Calculated properties

U3Si (triuranium silicide) (I4/mcm)
functional: DFT (r2SCAN)
heat of formation: -0.24 eV per atom
expt.: formation enthalpy = -22 kcal/mol (298 K)

HfGeSe (P4/nmm), (100) surface, 11.1 Å film
functional: hybrid DFT (HSE06)
valence band maximum below the vacuum level: 4.42 eV

SnTe2 (tin ditelluride) (P63mc)
functional: r2SCAN+D3(BJ)
electronic density of states near the Fermi level (within about 0.4 eV): 0.416 states/eV per atom

rock salt indium arsenide (Fm-3m), Mo substituting for In (Mo_In), 1 of 16 replaced
functional: TM
remark: doubtful: it includes the strain energy of another functional's geometry
ΔE_sub: 0.63 eV

hexagonal β-CuCNS, Ge substituting for S (Ge_S), 1 of 8 replaced
functional: DFT (PBEsol)
remark: doubtful
net magnetic moment of the simulation cell (spin only): 0.249 Bohr magnetons
largest on-site spin moment: 0.025 Bohr magnetons

Ba8Sr6Ir (R-3)
functional: OFR2
electronic density of states near the Fermi level (within about 0.4 eV): 1.331 states/eV per atom

TaMn3 (P3m1), neutral Mn vacancy (site 2 of 5), 36-atom cell
functional: DFT (r2SCAN)
remark: not the ground state; doubtful
average outward displacement of the defect's nearest neighbors: -0.092 Å
largest displacement magnitude among host-lattice atoms: 0.125 Å

Nb2RhCo (P4/mmm), (110) facet, 5.9 Å thick
functional: DFT (r2SCAN)
work function: 4.24 eV

Cd7S6Se (P1), In substituting for Cd (In_Cd) (site 4 of 7), 1 of 14 replaced
functional: DFT (PBEsol)
ΔE_sub: 0.76 eV

L10 CoPt (P4/mmm), Mn substituting for Pt (Mn_Pt), 25% Mn doping
functional: v2-sregTM
electronic density of states near the Fermi level (within about 0.4 eV): 0.818 states/eV per atom
DOS spin polarization near E_F: -51.35 %
net magnetic moment of the simulation cell (spin only): 12.53 Bohr magnetons
largest on-site spin moment: 3.619 Bohr magnetons

Cs2CaCl2I2 (I4/mmm), (100) facet, 13.5 Å thick
functional: GAM
remark: doubtful: it includes the strain energy of another functional's geometry
surface formation energy: 0.19 J/m²

zircon-type lanthanum vanadate, Al substituting for vanadium (Al_V), 1 of 8 replaced
functional: rMS-RPBEl
remark: doubtful: it includes the strain energy of another functional's geometry
ΔE_sub: 4.56 eV

Ti2VMo2 (R-3m), (0001) facet, 4.5 Å thick
functional: DFT (r2SCAN)
work function: 3.55 eV

Nb3WSi2C6 (P3m1), Mo substituting for Nb (Mo_Nb) (site 1 of 3), 1 of 9 replaced
functional: MACE-MPA-0 (machine-learned potential)
ΔE_sub: 0.62 eV

Mg3La3Ir2Au (P31m)
functional: hybrid DFT (HSE06)
electronic density of states near the Fermi level (within about 0.4 eV): 0.555 states/eV per atom

CdAs4 (P21/c)
functional: DFT (r2SCAN)
electronic density of states near the Fermi level (within about 0.4 eV): 0.064 states/eV per atom